Computed values

With r2SCAN with semicore states, we obtain for an In atom (bonded to 5 O at 2.08 to 2.29 Å) in amorphous InGaZnO4 (cooled at 270 K/ps) (defect-free, quenched sample 8) (remark: such values missed their lab check, which had only other elements; a learned potential made the glass) a ¹¹⁵In nuclear quadrupole coupling constant (C_Q) of 88 MHz.